First-principles data

hexagonal La2O3 in P-3m1, Al on La's site next to N on O's site, charge +4, at a 4-fold site of O, C1 symmetry, local vibrational mode: the 2nd highest of 6, an asymmetric O-N-O stretch / PBEsol at r2SCAN's lattice (remark: its lab check passed, but had no case like this) / harmonic frequency 949 cm⁻¹